Computed values

Compound & Space group & Functional & Remark & Result \\
\hline
Bi₅La₈Sn & I4̄ & r2SCAN & 29% if the elements aren't told apart & area fraction of the dominant facet family in the Wulff shape 15 % \\
HoI₆Na₃ & C2 & r²SCAN+rVV10 & - & area fraction of the dominant facet family in the Wulff shape 30 % \\
Mo₅PtTa₆ & Immm & r2SCAN & 60% if the elements aren't told apart & area fraction of the dominant facet family in the Wulff shape 32.4 % \\
AlCo₂Fe₂ & R3̄m & r2SCAN & 66% if the elements aren't told apart & area fraction of the dominant facet family in the Wulff shape 34 % \\
Fe₃MnSi₄ & R3 & PBEsol & 29% if the elements aren't told apart & area fraction of the dominant facet family in the Wulff shape 20 % \\
AsCdSbSn & I2₁2₁2₁ & r²SCAN+rVV10 & 44% if the elements aren't told apart & area fraction of the dominant facet family in the Wulff shape 28 % \\
CuMg₃Rh₂ & Cmmm & r²SCAN+rVV10 & 50% if the elements aren't told apart & area fraction of the dominant facet family in the Wulff shape 32 % \\
TaW7 & P4/mmm & r2SCAN & 51% if the elements aren't told apart & area fraction of the dominant facet family in the Wulff shape 34 % \\
Ba₂O₇SrTi₂ & I4mm & r²SCAN+rVV10 & - & area fraction of the dominant facet family in the Wulff shape 46 %; degree of elongation of the equilibrium particle shape 1; formation energy of a 5 nm nanoparticle -3.303 eV atom⁻¹ \\
InAlBi2 & I-42d & r²SCAN+rVV10 & 72% if the elements aren't told apart & area fraction of the dominant facet family in the Wulff shape 48 % \\
Co₄Ga₃Zr & P4/mmm & r2SCAN & 83% if the elements aren't told apart & area fraction of the dominant facet family in the Wulff shape 47 % \\
Ca₃Te₄Y & Cmmm & r²SCAN+rVV10 & 100% if the elements aren't told apart & area fraction of the dominant facet family in the Wulff shape 68 % \\
Cu4In3AlSe8 & P1 & r²SCAN+rVV10 & - & area fraction of the dominant facet family in the Wulff shape 12 %; Wulff shape sphericity Ψ 0.924 \\
TiTa3Nb3 & P21/m & r2SCAN & 60% if the elements aren't told apart & area fraction of the dominant facet family in the Wulff shape 22.3 % \\
Co₄GeMn₄Si₃ & Pm & r2SCAN & 28% if the elements aren't told apart & area fraction of the dominant facet family in the Wulff shape 15 % \\
I₈Li₂Mn₃ & R3̄m & r²SCAN+rVV10 & - & area fraction of the dominant facet family in the Wulff shape 46 %; flatness of the equilibrium crystal habit 2.13; degree of elongation of the equilibrium particle shape 1 \\
AlGeZr₂ & P2₁/m & r2SCAN & 56% if the elements aren't told apart & area fraction of the dominant facet family in the Wulff shape 28 % \\
TaCo3Ga2 & P-3m1 & r2SCAN & 67% if the elements aren't told apart & area fraction of the dominant facet family in the Wulff shape 34 % \\
Ag₂CdGa₂S₈Zn₃ & P1 & r²SCAN+rVV10 & - & area fraction of the dominant facet family in the Wulff shape 23 % \\
F₃Li₄ & P4/mmm & r2SCAN & - & area fraction of the dominant facet family in the Wulff shape 63 %; flatness of the equilibrium crystal habit 1.47; degree of elongation of the equilibrium particle shape 1; Wulff shape sphericity Ψ 0.838 \\
Nd4GeSe3 & I4/mmm & r2SCAN & 98% if the elements aren't told apart & area fraction of the dominant facet family in the Wulff shape 66 % \\
Mn₃Si₂V₃ & R32 & r2SCAN & 65% if the elements aren't told apart & area fraction of the dominant facet family in the Wulff shape 35 % \\
RuV₅ & Cmmm & r2SCAN & 46% if the elements aren't told apart & area fraction of the dominant facet family in the Wulff shape 22 % \\
HfMgSc₂ & P6̄m2 & r2SCAN & - & area fraction of the dominant facet family in the Wulff shape 32 %; degree of elongation of the equilibrium particle shape 1.1 \\